Calculated properties

formula; system; functional; result
aqueous [Cu(C10H13N2O8)]⁻; "distorted octahedral, doublet, ligand bound by 2 amine N and 4 carboxyl O, protonated at carboxyl O; ligand, in any protonation state: ethylenediaminetetraacetate"; ωB97M-V/SMD//B3LYP-D4 with no outer waters; "q_IAO(Cu) 1.34 e; intrinsic atomic orbital charge on the ethylenediaminetetraacetate ligand -2.34 e; IAO charge on the most positive H 0.436 e; unpaired spin population on the Cu atom 0.71"
aqueous [Cu(C2H3O3)(H2O)]; "distorted T-shaped, singlet, ligand bound by 1 alcohol OH and 1 carboxyl O, protonated at coordinated alcohol O; ligand, in any protonation state: glycolate"; ωB97M-V/SMD//B3LYP-D4 with no outer waters; "q_IAO(Cu) 0.74 e; intrinsic atomic orbital charge on the glycolate ligand -0.84 e; IAO charge on the water ligand 0.10 e; IAO charge on the most positive H 0.444 e"